First-principles data

ZrCuAl2 [P4/mmm]
functional: r2SCAN
remark: without LO-TO splitting
highest phonon wavenumber at q = 0 (without LO–TO splitting): 354 cm⁻¹

Cs₂AgCl [Cmcm]
functional: r2SCAN
remark: without LO-TO splitting
highest phonon wavenumber at q = 0 (without LO–TO splitting): 127 cm⁻¹